Simulation summary

crystal, symmetry, system, method, calculated smallest direct gap [eV]
ordered Mg0.5Cd0.5O, "R3m, rhombohedral", +1.2% biaxial strain in the (0001) plane, B1WC, 1.991